Simulation summary

trigonal In3NbS2 [#164] by optB86b-vdW => volume 22.7 Å³ per atom
rhombohedral Nb2O6Sr [#146] by r²SCAN => density 4.93 g/cm³, energy above competing phases 76 meV/atom, cohesive energy 6.58 eV/atom [lab value: Nb2O6Sr (monoclinic, P21/c): density = 5.11 g/cm³ (298 K)]
tetragonal Bi2Li [#123] by r²SCAN, for the best-conducting or the mean polarisation => energy of the lowest plasmon for the best-conducting or the mean polarisation 4.59 eV
Cu2ZnI6 [P2] by r²SCAN+rVV10 => net magnetic moment 0.00 μB per atom
Fr2YAcS4 [R-3m] by r²SCAN => formation energy -2.05 eV per atom
trigonal IKO6Ti [#149] by r²SCAN+rVV10 => volume 14.9 Å³ per atom
trigonal K2O3Se [#147] by r²SCAN => electronic permittivity 2.51, lowest optical vibration at Γ 85 cm⁻¹, highest vibration at Γ, with the longitudinal shift 824 cm⁻¹
cubic CuGeZn [#216] by r²SCAN => net magnetic moment 0.00 μB per atom
tetragonal Al4Ca3Sc5 [#123] by r²SCAN => formation energy -0.26 eV per atom
hexagonal NTa2 [#162] by time-dependent LDA => main peak of electron energy loss by TDDFT 23.6 eV
tetragonal Ca2Ge2Zn [#127] by r²SCAN => formation energy -0.53 eV per atom
orthorhombic BiMoO6Y [#29] by HSE06 => computed band gap 3.63 eV